Formula & Space group & Method & Remark & Result \\
\hline
YAgS2 & P-3m1 & WC & - & calculated band-gap energy 1.33 eV \\
Li2MgBr2Cl2 & Cmmm & TM & doubtful & hole effective mass (harmonic mean over directions) 0.875 m0 \\
B$_2$NP & R3m, no. 160 & r2SCAN+SOC & - & calculated min. direct gap 1.518 eV \\
Si$_5$C$_4$Ge & I-4, no. 82 & DFT (r2SCAN) & - & ΔE$_f$ -0.02 eV atom⁻¹ \\